compound  symmetry  system  theory  ΔE_sub [eV]
InAl2N3  Cm, monoclinic  C substituting for N (C(N)) (site 2 of 6), 1 out of 18  DFT-PBEsol  4.32